Simulation summary

In$_2$AlN$_3$ in Cmc2$_1$, #36, under uniaxial strain of -2% in the [010] direction; PET-OMAD-S+D3(BJ) (machine-learned potential); strain energy E$_s$: 2.965 meV/atom; σ (uniaxial, tension positive): -3.578 GPa
VReS4, freestanding sheet, uniaxial strain of +3% parallel to the shortest primitive vector; optB88-vdW; strain energy E$_s$: 9.445 meV/atom; in-plane uniaxial stress (+ tensile, − compressive): 3.424 N/m
ordered Mg$_{0.5}$Zn$_{0.5}$O in C2/m, #12, under uniaxial strain of +1% in the [001] direction; PBEsol; strain energy E$_s$: 0.662 meV/atom; σ (uniaxial, tension positive): 2.409 GPa
cubic MgPb$_2$TeO$_6$, under biaxial strain of +1% in the (001) plane, other dimensions fixed; CHGNet 0.3.0 (machine-learned potential); strain energy E$_s$: 1.952 meV/atom; half-trace of the in-plane stress tensor (compression negative): 2.281 GPa
ZnSiN$_2$ in P3m1, #156, -0.75% biaxial strain parallel to (0001); vdW-DF-cx; strain energy E$_s$: 1.577 meV/atom; half-trace of the in-plane stress tensor (compression negative): -3.248 GPa
Cd6S3Se2Te in P31m, +3% uniaxial strain along [1-100], other dimensions held; Stillinger-Weber (force field); strain energy E$_s$: 7.394 meV/atom; σ (uniaxial, tension positive): 2.846 GPa
SiSn in Imm2, +1.2% biaxial strain in the (001) plane; PBE; strain energy E$_s$: 2.326 meV/atom; half-trace of the in-plane stress tensor (compression negative): 1.110 GPa
MgCr2O4 in I41/amd, +2% biaxial strain in the (001) plane; rigid-ion Morse (force field) (remark: doubtful); strain energy E$_s$: 5.464 meV/atom; half-trace of the in-plane stress tensor (compression negative): 4.053 GPa
BAlNP in R3m, #160, +1% biaxial strain parallel to (0001); SevenNet-l3i5 (machine-learned potential); strain energy E$_s$: 2.371 meV/atom; half-trace of the in-plane stress tensor (compression negative): 3.259 GPa
MoS$_2$, 2D sheet, biaxial in-plane strain ε = +2%; PET-OMat-S (machine-learned potential); strain energy E$_s$: 8.139 meV/atom; avg. in-plane σ$_{2D}$ (tension > 0): 2.019 N/m
PbCdSeTe in R3m, +0.8% uniaxial strain along [0001]; revTPSS; strain energy E$_s$: 0.229 meV/atom; σ (uniaxial, tension positive): 0.336 GPa
2H-SiC in P63mc, +2% biaxial strain in the (0001) plane, other dimensions held; PET-OMAD-S (machine-learned potential); strain energy E$_s$: 15.00 meV/atom; half-trace of the in-plane stress tensor (compression negative): 11.09 GPa